PBEsol (partly with r2SCAN force constants) + T-matrix and Boltzmann transport predicts that Nb replacing C in zinc-blende SiC (q = +3, Nb displaced from the lattice site on relaxation, similar to a vacancy–interstitial complex, without phonon–carrier scattering) (remark: the same calculation in r2SCAN missed its lab check on dopants that give free carriers; the defect's scattering is probably a little low; may not be converged in the phonon mesh; rough, as it's largely extrapolated to long waves) has a κ_L at 300 K with 1 × 10²¹ defects/cm³ of 47.7 W/(m K). HSE06 (partly with r2SCAN force constants) + T-matrix and Boltzmann transport gives interstitial Fe in wurtzite AlN (space group P63mc) (charge +2, no free-carrier scattering, 1e20 defects/cm³, averaged over directions) (remark: the same calculation in r2SCAN missed its lab check on dopants that give free carriers; the defect's scattering is probably a little low) a κ_L (300 K, massless defect, IFC perturbation only) of 221 W/(m K).